DFT results

| Crystal | Symmetry | Theory | Calculated Eg (direct) [eV] |
|---|---|---|---|
| Ag2Cs2GeTe4 | Ibam | DFT-HSE06 | 1.50 |